tetragonal Th5SbTe4 (space group #123), element: Te; PBEsol, harmonic; 1D u_rms (Te, 298 K, PBEsol) 0.076 Å